Computed values

beta-SiC, +4.5% biaxial strain in (110), no Poisson relaxation by DFT-PBEsol → mean NN distance 1.922 angstrom, min. C–1NN distance 1.922 angstrom, maximum first-shell C–neighbour separation r_max 1.964 angstrom
ordered Sn0.5Si0.5O2 in I-4, -3.6% strain along the [001] axis, no transverse cell relaxation by DFT (r2SCAN) → mean NN distance 1.677 angstrom, min. Si–1NN distance 1.625 angstrom, maximum first-shell Si–neighbour separation r_max 1.625 angstrom
ScAl3 in Pm-3m, constrained to the LiAl3 lattice by DFT-PBEsol → mean NN distance 2.829 angstrom, mean bond length between the Sc site and its 12 nearest neighbours 2.829 angstrom
K in Im-3m, +2% strain along the [110] axis, no transverse cell relaxation by DFT-PBEsol → mean NN distance 4.518 angstrom, min. K–1NN distance 4.518 angstrom, maximum first-shell K–neighbour separation r_max 4.579 angstrom
Cs2NaBiCl6 in Fm-3m, constrained to the Cs2AgBiCl6 lattice by DFT (r2SCAN) → mean NN distance 2.922 angstrom, mean bond length between the Na site and its 6 nearest neighbours 2.707 angstrom
TaNbMo2 in Fm-3m, on the lattice of TaWMo2 by DFT-PBEsol → mean NN distance 2.743 angstrom, mean bond length between the Nb site and its 8 nearest neighbours 2.743 angstrom
HfRh3 in Pm-3m, -3.6% biaxial strain in the (001) plane, other dimensions held by DFT-PBEsol → mean NN distance 2.655 angstrom, min. Rh–1NN distance 2.655 angstrom, maximum first-shell Rh–neighbour separation r_max 2.705 angstrom
brucite MgH2O2, +3% biaxial strain in (0001), no Poisson relaxation by PBE+D3(BJ) → mean NN distance 1.200 angstrom, min. H–1NN distance 0.966 angstrom, maximum first-shell H–neighbour separation r_max 0.966 angstrom
LaPd2 in P6/mmm, on the lattice of LaCu2 by DFT (r2SCAN) → mean NN distance 2.704 angstrom, mean bond length between the Pd site and its 3 nearest neighbours 2.484 angstrom
AlBNAs in R3m, -3% strain along the [0001] axis, no transverse cell relaxation by DFT-PBEsol → mean NN distance 1.775 angstrom, min. Al–1NN distance 1.938 angstrom, maximum first-shell Al–neighbour separation r_max 1.938 angstrom
NbTa2C3 in P-3m1, constrained to the HfTa2C3 lattice by DFT-PBEsol → mean NN distance 2.238 angstrom, mean bond length between the Nb site and its 6 nearest neighbours 2.257 angstrom
ZrWC in P3m1, constrained to the TiWC lattice by DFT-PBEsol → mean NN distance 2.103 angstrom, mean bond length between the Zr site and its 3 nearest neighbours 2.177 angstrom
hcp Hf in P6_3/mmc, sheared by +4.5% between the [1-100] and [11-20] axes by DFT-PBEsol → mean NN distance 3.087 angstrom, min. Hf–1NN distance 3.087 angstrom, maximum first-shell Hf–neighbour separation r_max 3.221 angstrom
CsHgBr3 in Pm-3m, constrained to the CsCdBr3 lattice by DFT (r2SCAN) → mean NN distance 3.002 angstrom, mean bond length between the Hg site and its 6 nearest neighbours 2.772 angstrom
tetragonal rutile SnO2, +1% strain along the [001] axis, no transverse cell relaxation by DFT-PBEsol → mean NN distance 2.070 angstrom, min. O–1NN distance 2.070 angstrom, maximum first-shell O–neighbour separation r_max 2.084 angstrom
TiGeO4 in Cmmm, constrained to the SnGeO4 lattice by DFT-PBEsol → mean NN distance 1.970 angstrom, mean bond length between the Ti site and its 6 nearest neighbours 2.001 angstrom
AlB2-type ScB2, sheared by +1.5% between the [11-20] and [1-100] axes by DFT-PBEsol → mean NN distance 2.029 angstrom, min. Sc–1NN distance 2.500 angstrom, maximum first-shell Sc–neighbour separation r_max 2.516 angstrom
SrAl2Ge2 in P-3m1, constrained to the CaAl2Ge2 lattice by DFT-PBEsol → mean NN distance 2.623 angstrom, mean bond length between the Sr site and its 6 nearest neighbours 3.039 angstrom
NbTiCN in P3m1, constrained to the NbMoCN lattice by DFT-PBEsol → mean NN distance 2.174 angstrom, mean bond length between the Ti site and its 6 nearest neighbours 2.157 angstrom
K2S in Fm-3m, +3% strain along the [111] axis, no transverse cell relaxation by DFT-PBEsol → mean NN distance 3.196 angstrom, min. K–1NN distance 3.196 angstrom, maximum first-shell K–neighbour separation r_max 3.259 angstrom
MgCu2-type BaRh2 by DFT-PBEsol → mean NN distance 2.902 angstrom, a 7.761 angstrom, mean bond length between the Ba site and its 16 nearest neighbours 3.253 angstrom [measured: a = 7.852 Å (C15)]
ordered Sc0.5Al0.5N in R3m, +1.6% strain along the [1-100] axis, no transverse cell relaxation by DFT-PBEsol → mean NN distance 1.955 angstrom, min. Al–1NN distance 1.901 angstrom, maximum first-shell Al–neighbour separation r_max 1.991 angstrom
MoAu3 in Fm-3m by DFT-PBEsol (remark: not the ground state; doubtful) → mean NN distance 2.784 angstrom, average distance between Mo and its 8 nearest neighbours 2.784 angstrom
LaIn3 in Pm-3m, +4.5% strain along the [110] axis, no transverse cell relaxation by DFT-PBEsol → mean NN distance 3.327 angstrom, min. In–1NN distance 3.327 angstrom, maximum first-shell In–neighbour separation r_max 3.477 angstrom